- MoSi$_{2}$ (space group I4/mmm), substitutional K on the Mo site: optB86b-vdW on r2SCAN geometries (remark: not checked against measurements; may not be converged with the cell's size) defect formation energy of dissolved K, chemical potentials fixed by bulk K and bulk Mo 7.99 eV
- Pd$_{2}$Si (space group P-62m), interstitial Sn atom: DFT-r2SCAN (remark: not checked against measurements; a lower, disordered structure isn't counted) dissolution energy of Sn, referenced to bulk Sn 0.58 eV
- HfB2 (space group P6/mmm), Sc on Hf's site, rich limits set by the pure elements or spontaneous vacancies, ignoring other compounds: RPBE on r2SCAN geometries (remark: not checked against measurements; may not be converged with the cell's size) heat of solution of bulk scandium at the Hf-rich limit -0.05 eV, heat of solution of bulk scandium at the B-rich limit -2.98 eV
- SiTi (space group Pnma), substitutional Ta on the Ti site, rich limits set by the pure elements or spontaneous vacancies, ignoring other compounds: PBEsol on r2SCAN geometries (remark: not checked against measurements) heat of solution of bulk tantalum at the Ti-rich limit 0.51 eV, heat of solution of bulk tantalum at the Si-rich limit -1.20 eV
- CTa (space group Fm-3m), substitutional vanadium on the Ta site: PBEsol on r2SCAN geometries (remark: not checked against measurements) defect formation energy of dissolved V, chemical potentials fixed by bulk V and bulk Ta 0.56 eV
- NTa (space group P-62m), interstitial vanadium atom: optB86b-vdW on r2SCAN geometries (remark: not checked against measurements; may not be converged with the cell's size) dissolution energy of V, referenced to bulk V 7.43 eV
- an extra Sb atom in amorphous Ta39Al14N47, relaxed from the largest voids, mean over sites: DFT-r2SCAN (remark: not checked against measurements; a learned potential made the glass) dissolution energy relative to bulk Sb 2.57 eV
- WC (space group P-6m2), Hf on W's site: optB86b-vdW on r2SCAN geometries (remark: not checked against measurements; may not be converged with the cell's size) defect formation energy of dissolved Hf, chemical potentials fixed by bulk Hf and bulk W 0.68 eV
- a-Y$_{2}$Si$_{2}$O$_{7}$, one Ne atom, at one cell's lowest site, centred 2.56 Å from the nearest atom of the undisturbed glass, closest contact Ne to O 2.60 Å: PBE0-D3(BJ) on r2SCAN+rVV10 geometries (remark: not checked against measurements; a learned potential made the glass) solution energy (relative to the free gas, negative if bound) 0.12 eV
- an extra Co atom in amorphous Zr2Al2O7, charge 0, mean over cells' lowest sites: DFT-r2SCAN (remark: not checked against measurements; a learned potential made the glass; charge or spin leaves the guest in some cells) dissolution energy relative to bulk Co 2.41 eV, solution energy with a gas-phase Co atom as reference -2.22 eV
- iridium interstitial in amorphous Zr$_{2}$Al$_{2}$O$_{7}$, charge +1, Fermi level at mid-gap, mean over cells' lowest sites: DD-PBE0 on r2SCAN geometries (remark: not checked against measurements; a learned potential made the glass) solution energy with a gas-phase Ir atom as reference -3.93 eV
- a-GeS$_{2}$, one HF molecule, at one cell's lowest site, centred 2.86 Å from the nearest atom of the undisturbed glass, closest contact H to S 2.09 Å: r2SCAN+rVV10 (remark: not checked against measurements; a learned potential made the glass) solution energy (relative to the free gas, negative if bound) -0.49 eV, ZPE correction to E$_{sol}$ 0.05 eV
- Al$_{3}$Ru$_{2}$ (space group I4/mmm), substitutional Cr on the Al site, the lowest of the inequivalent sites, rich limits set by the pure elements or spontaneous vacancies, ignoring other compounds: optB86b-vdW on r2SCAN geometries (remark: not checked against measurements) heat of solution of bulk chromium at the Ru-rich limit 0.52 eV, heat of solution of bulk chromium at the Al-rich limit 1.64 eV
- Al$_{3}$Ni$_{2}$ (space group P-3m1), substitutional Y on the Ni site, rich limits set by the pure elements or spontaneous vacancies, ignoring other compounds: optB86b-vdW on r2SCAN geometries (remark: not checked against measurements) heat of solution of bulk yttrium at the Ni-rich limit 3.17 eV, heat of solution of bulk yttrium at the Al-rich limit 1.63 eV
- Si$_{2}$Zr (space group Cmcm), substitutional K on the Zr site, rich limits set by the pure elements or spontaneous vacancies, ignoring other compounds: DFT-r2SCAN (remark: not checked against measurements) heat of solution of bulk potassium at the Zr-rich limit 4.66 eV, heat of solution of bulk potassium at the Si-rich limit 3.08 eV
- WN (space group Pm-3m), Na on W's site, rich limits set by the pure elements or spontaneous vacancies, ignoring other compounds: RPBE on r2SCAN geometries (remark: not checked against measurements) heat of solution of bulk sodium at the W-rich limit 3.52 eV, heat of solution of bulk sodium at the N-rich limit 3.04 eV